1. Ga5As5H5IBr4 [Pmn21]: HSE06 bandgap calculated with spin–orbit coupling (SOC) 2.75 eV
2. Tl4HfTiO6 [Amm2]: HSE06 bandgap calculated with spin–orbit coupling (SOC) 2.24 eV, mass density 7.27 g/cm^3, formation energy with respect to competing phases 13 meV/atom
3. Bi6TeO12 [R-3], temperature: 900, carriers: electrons, doping: 19: r2SCAN's bands with HSE06's correction to the gap (with spin-orbit coupling) bandgap calculated with spin–orbit coupling (SOC) 3.37 eV
4. MgIn2SnO6 [R3], temperature: 300, bands: hse06, carriers: electrons, doping: 19: derived from HSE06 and from r2SCAN's bands fitted to HSE06's (with spin-orbit coupling) bandgap calculated with spin–orbit coupling (SOC) 3.48 eV
5. Ag2MgSnTe4 [I-4], temperature: 900, carriers: electrons, doping: 19: r2SCAN's bands with HSE06's correction to the gap (with spin-orbit coupling) bandgap calculated with spin–orbit coupling (SOC) 0.91 eV
6. CdInGaSnO6 [R3], temperature: 300, bands: hse06, carriers: electrons, doping: 19: derived from HSE06 and from r2SCAN's bands fitted to HSE06's (with spin-orbit coupling) bandgap calculated with spin–orbit coupling (SOC) 2.89 eV
7. TiGe7O16 [Cmmm]: HSE06 bandgap calculated with spin–orbit coupling (SOC) 3.85 eV
8. Hf3TiSi4O16 [P-4m2]: HSE06 bandgap calculated with spin–orbit coupling (SOC) 4.23 eV, mass density 6.26 g/cm^3, formation energy with respect to competing phases 56 meV/atom
9. ZnTiMoO6 [R3]: r2SCANh bandgap calculated with spin–orbit coupling (SOC) 4.16 eV, formation energy with respect to competing phases 83 meV/atom
10. Ca2Y2Sc2ZrTiO12 [Pc]: HSE06 bandgap calculated with spin–orbit coupling (SOC) 5.02 eV
11. Ba4Sr4PbFe4Sn2O16Cl6 [P-4m2]: r2SCAN+U bandgap calculated with spin–orbit coupling (SOC) 2.41 eV
12. B2O3 [Cmcm]: derived from HSE06 and from r2SCAN's bands fitted to HSE06's (with spin-orbit coupling) bandgap calculated with spin–orbit coupling (SOC) 7.33 eV; vs experiment: B2O3 (amorphous): optical gap 7.2 eV